formula & space group & system & method & remark & ionization potential [eV] \\
\hline
MgHg4Te5 & I-4m2 & (100) surface, 9.2 Å film & PBEsol & - & 5.0 \\
GaAlPSb & R3m & (11-20) surface, 6.1 Å film & PBE & - & 5.0 \\
ordered Sn$_{0.5}$Ge$_{0.5}$Se$_{2}$ & P2/m & sheet, number of layers: 1 & LDA & - & 5.9 \\
CuInTe2 & I-42d & (110) surface, 6.7 Å film & r²SCAN & - & 5.0 \\
WMo2S6 & - & neutral S vacancy in a sheet, 36-atom cell & r²SCAN+D3(BJ) & - & 5.9 \\
(001)-oriented rock-salt CaSe surface & Fm-3m & d$_{slab}$ = 17.9 Å & BLYP & - & 4.6 \\
MgCdSe2 & R3m & (11-20) surface, 8.6 Å film & PBEsol & - & 6.0 \\
diamond cubic Si & Fd-3m & (111) surface, 6.3 Å film, hydrogen-capped & HSE06 & - & 5.3 \\
MgZn2O3 & Imm2 & (010) surface, 4.8 Å film & r²SCAN & - & 6.0 \\
(010)-oriented Al$_{4}$P$_{2}$AsSb surface & Cm & d$_{slab}$ = 6.1 Å & HSE06@PBE & doubtful: the step to a band edge, which was taken from another method's bands, may not hold here & 5.7 \\
zinc tungsten oxide (ZnWO$_{4}$) & P2/c & (010) slab, d$_{slab}$ = 11.6 Å & vdW-DF-cx & - & 7.2 \\
HfSSe & P3m1 & sheet, number of layers: 1 & optB88-vdW & - & 6.0 \\